Computed values

r2SCAN and r2SCAN+rVV10 run on Ca1 Mg1 P1 Sb1 Sr1 [Cmc2₁, No. 36] finished: largest component of the Pockels tensor = 2.64 pm/V, (n³r)_max = 61.1 pm/V, maximum electro-optic figure of merit n³r/ε (ε along the field) = 4.03 pm/V
HSE06 with spin–orbit coupling run on Bi2 O1 Sr4 [I4mm, No. 107], conduction electrons finished: maximum power factor per unit relaxation time (PF/τ) for Seebeck magnitudes ≥ 100 μV/K at 300 K = 2.4 ×10¹⁰ W/(m K² s), maximum power factor per unit relaxation time (PF/τ) for Seebeck magnitudes ≥ 100 μV/K at 600 K = 8.4 ×10¹⁰ W/(m K² s), maximum power factor per unit relaxation time (PF/τ) for Seebeck magnitudes ≥ 100 μV/K at 900 K = 27 ×10¹⁰ W/(m K² s)